Calculations on BaNiC2 (space group Amm2) with DFT-r2SCAN yield a conduction-band effective mass of 1.20 m0. With r2SCAN+rVV10, we obtain for C9H7FN2O (space group P212121, orthorhombic) a conduction-band effective mass of 11.00 m0. Calculations on barium cobaltite (space group Cmcm, orthorhombic) with r2SCAN+U yield a conduction-band effective mass of 1.80 m0. With DFT-r2SCAN, we obtain for Cs2HoNdO4 (space group P-3m1, trigonal) a conduction-band effective mass of 0.50 m0. With r2SCAN+U, we obtain for TlFe(AsO4)2 (space group I-4m2) a conduction-band effective mass of 4.60 m0. With DFT-r2SCAN, we obtain for S6ScY3 (space group R-3, rhombohedral) a conduction-band effective mass of 2.30 m0. With r2SCAN+rVV10, we obtain for As4Ba4Hf (space group P42/nmc, tetragonal) a conduction-band effective mass of 0.67 m0. Calculations on Ag2F6H3 (space group C2/c, monoclinic) with DFT-r2SCAN yield a conduction-band effective mass of 9.60 m0.